First-principles data

HSE06 on r²SCAN geometries gives a Ga atom (neighbours O at 1.80, 1.90 and 1.95 Å; nearest metal Ga at 2.87 Å; 4.85 Å from the defect) with the most spin in its sphere at an O vacancy holding one H (charge 0; as H on metal; the missing O was bonded to 2 Ga and 1 Zn; nearest metals Zn at 1.6 Å, Ga at 1.9 Å, Ga at 2.2 Å, Zn at 3.3 Å and Zn at 3.6 Å) in a-Ga-Zn-O (cation ratio Ga:Zn = 2:1) (remark: a learned potential made the glass; this form is never the stable one in HSE06) a s-channel spin population in the atom's projector augmented-wave sphere of 0.074 electrons, a p-electron spin moment of the atom within its PAW sphere of 0.096 electrons and a d component of the site-projected spin magnetisation (PAW sphere) of 0.017 electrons.
ωB97M-V without VV10//ωB97X-D3(BJ) gives gaseous SiPh(OMe)2 (name: dimethoxo(phenyl)silicon) a permanent electric dipole moment of 1.48 D.
r2SCAN meta-GGA gives an O vacancy holding one H in amorphous In-Ga oxide (In:Ga = 1:1) (two H–In bonds (1.81 Å, 1.99 Å), first O neighbour of H at 2.65 Å, defect in the +1 charge state) (remark: a learned potential made the glass; this method's wavenumbers just missed their lab check) a highest harmonic vibrational frequency of H of 1625 cm-1 and a net Bader charge of H of -0.44 e.
HISS gives Sn_Ga-H complex near the a-HfO2/a-InGa3Zn2O8 interface (z = 1.4 Å into amorphous InGa3Zn2O8, with z = 0 at interface 1) (remark: one site in one model; shallow levels aren't counted; the passivant doesn't stay bonded at the defect; includes a wider rearrangement of the stack) a q for E_VBM ≤ E_F ≤ E_CBM in a-InGa3Zn2O8 of 2 e.
PBE0-D3(BJ) predicts that the gas-phase reaction IF5 → IF4 + F (remark: not checked against measurements) has an enthalpy of bond dissociation at 298 K of 365.0 kJ mol⁻¹ and an entropy of reaction at 298 K and 1 bar of 158 J/(mol K).
RPBE on r²SCAN geometries predicts that W_Al in TiAl3 (I4/mmm, no. 139) (lowest of the nonequivalent sites, elemental-reference or zero-vacancy-energy bounds for the rich limits, equilibrium with other compounds disregarded) (remark: not checked against measurements) has a dissolution energy of W from bulk W (Ti-rich) of 0.70 eV and a dissolution energy of W from bulk W (Al-rich) of 1.22 eV.
HISS predicts that interstitial F in amorphous InGaZnO4 (at a site where it rests at charge -1 as a fluoride ion, with F bonded to Zn at 2.02 Å, Zn at 2.06 Å, In at 2.31 Å, Fermi level at the conduction band minimum, against ½F2) (remark: a learned potential made the glass; not checked against measurements; one site in one model) has a formation energy in charge state -1 of -3.66 eV.
harmonic transition-state theory on r²SCAN+rVV10//rev-vdW-DF2 gives the surface reaction NH3* + Cl* → NH2* + HCl* on the Al-terminated Al3Ta(110) surface (remark: the same calculation in rev-vdW-DF2 missed its lab check on barriers) a log10 of the reverse rate constant in s⁻¹ at 300 °C, per site at unit coverages of 8.8.
r²SCAN+rVV10 gives the reaction MoOCl4 → MoOCl3* + Cl* at a full inhibitor layer of pyridine (bound by pyridine → C5H4N* + ½ H2; 4.5 per nm²) on pristine TiN(100) (1.78 nm² surface unit cell) (remark: its electronic state is in doubt) a Bader partial charge on the reacting Ti atom in the transition-state structure of 1.94 e, a Bader partial charge on the reacting Mo atom in the transition-state structure of 2.08 e and a Bader partial charge on the reacting Cl atom in the transition-state structure of -0.72 e.
DFT (PBEsol) predicts that randomly placed Al atoms on Mo sites in Mo (Im-3m, no. 229) (6.0 defects per 100 lattice sites) has a ρ of 10.1 g/cc and a relative volume difference from the pristine crystal with the same number of sites (uncertain by 0.5 percentage points or more) of -0.4 %.
scalar-relativistic LDA predicts that an isolated pair of neutral B and Kr atoms (lowest electronic state found, relative to the separate atoms) (remark: not checked against measurements) has an interaction energy ΔE_int at 0.125 Å of 8565.8 eV, an interaction energy ΔE_int at 0.15 Å of 6179.9 eV, an interaction energy ΔE_int at 0.2 Å of 3546.8 eV, an interaction energy ΔE_int at 0.25 Å of 2262.4 eV, an interaction energy ΔE_int at 0.3 Å of 1555.3 eV and an interaction energy ΔE_int at 0.35 Å of 1099.3 eV.
PBE0-D3(BJ) on r²SCAN+rVV10 geometries gives the reaction Si-N + NH3 → Si-NH2 + H-N of one molecule with one Si-N bond in amorphous SiOCN network in which 11% of the atoms are hydrogen (simulation cell Si40O40N18C10H14) (at one 1.8 Å bond chosen for a low-energy saddle point, where the attacked Si has 1 O, 2 N and 1 C neighbours and the leaving N has 3 Si, its other bonds lying at 111° and 131° to this one) (remark: the same calculation in r2SCAN+rVV10 missed its lab check on reaction energies; the glass is a bond-switching model) an energy of reaction from the separated gas molecule and glass, negative when energetically favored of -0.65 eV.
B2GP-PLYP-D3(BJ)//ωB97X-D3(BJ) predicts that the gas-phase dissociative ionization e⁻ + Mo(iPr)F5 → MoF5⁺ + iPr + 2 e⁻ (remark: not checked against measurements) has a thermochemical reaction threshold ΔE(0 K) of 11.11 eV.
scalar-relativistic LDA gives the rubidium–hafnium neutral-atom pair in isolation (lowest state found, referenced to the free atoms) (remark: not checked against measurements) an interaction energy ΔE_int at 0.8 Å of 548.7 eV, an interaction energy ΔE_int at 0.9 Å of 341.2 eV and an interaction energy ΔE_int at 1 Å of 217.3 eV.
optB88-vdW//rev-vdW-DF2 gives SiF3CH3 adsorbed on Ni/Si-terminated NiSi(111) (remark: the same calculation in rev-vdW-DF2 missed its lab check) a ΔE_ads (negative for stable adsorption) of -0.40 eV and a ΔE_f [CH4(g)/SiH4(g)/HF(g)/H2(g) reference] of -4.42 eV.
optB88-vdW//rev-vdW-DF2 predicts that the Zn(C2H5)Cl* fragmentation step giving ZnCl* + C2H5* on an Rh(111) slab (remark: the same calculation in rev-vdW-DF2 missed its lab check; only an estimate, as no saddle converged; a reactant or product has no intact minimum) has a transition-state energy referenced to the vapor-phase reactant of -1.46 eV.